Computed values

* CoNiSi (Pnma): DFT (r2SCAN) ρ 7.58 g/cc, formation energy with respect to competing phases 6 meV atom⁻¹, atomization energy per atom 5.10 eV per atom, density of states at the Fermi level 0.53 per eV per atom
* ScV4C4 (I4/m): DFT (r2SCAN) computed energy gap 0.00 eV
* Mn2CrSbO6 (R32), (10-14) surface plane: r2SCAN+U surface energy σ 0.88 J/m2
* La5Th3Ge6 (P1): DFT (r2SCAN) ρ 7.64 g/cc, atomization energy per atom 5.21 eV per atom, density of states at the Fermi level 0.91 per eV per atom